DFT results

| compound | space group | case | functional | density [g/cm3] | mean nearest-neighbour distance [Å] | minimum first-shell coordination distance d_min of C [Å] | distance from C to its farthest first-shell neighbor [Å] | mean ε_trans [%] | experiment |
|---|---|---|---|---|---|---|---|---|---|
| 3C-SiC | F-43m | -0.8% uniaxial strain along [110] | DFT-PBEsol | 3.240 | 1.880 | 1.880 | 1.885 | 0.124 | unstrained SiC (β, face-centered cubic, F-43m): density 3.22 g/cm³ (X-ray density) |